compound & symmetry & case & theory & average nearest-neighbor outward relaxation at the defect site [angstrom] & maximum host-atom displacement [angstrom] \\
\hline
GaCsBr4 & Pnma & v(Br)^× center (site 1 of 3), supercell size: 24 atoms & GGA-PBEsol & -0.088 & 0.627 \\
BiTl2AsTe4 & P2/m & v(Tl)^× center (site 1 of 2), supercell size: 32 atoms & r²SCAN & -0.019 & 0.415 \\
AlSc6N7 & C2/m & v(N)^× center (site 3 of 4), supercell size: 42 atoms & r²SCAN & 0.081 & 0.090 \\
InSr3O & Pm-3m & v(O)^× center, supercell size: 40 atoms & r²SCAN & 0.152 & 0.152 \\
Ga2Au2Ba & I4/mmm & v(Ga)^× center, supercell size: 25 atoms & r²SCAN & 0.117 & 0.186 \\
AlPd14Nb & P4/mmm & Nb(Pd)^× center (site 5 of 5), supercell size: 32 atoms & r²SCAN & -0.015 & 0.209 \\
GaZn3Ba & I4mm & v(Ga)^× center, supercell size: 25 atoms & r²SCAN & 0.510 & 0.549 \\
Ga6N3P2As & Pm & v(N)^× center (site 3 of 3), supercell size: 24 atoms & r²SCAN & -0.064 & 0.647 \\
Ga2Sc4CN & P-3m1 & Ga(Sc)^× center (next to 3 C), supercell size: 32 atoms & r²SCAN & 0.018 & 0.242 \\
Pd5In6 & C2/m & neutral In vacancy (13-fold site), 33-atom cell & r²SCAN & -0.023 & 0.222 \\
Ta4WMo5 & P4/mmm & neutral Mo vacancy (site 1 of 3), 40-atom cell & r²SCAN & -0.019 & 0.025 \\
InCu6Ag & P-6m2 & v(Cu)^× center (site 1 of 2), supercell size: 24 atoms & r²SCAN & -0.011 & 0.197 \\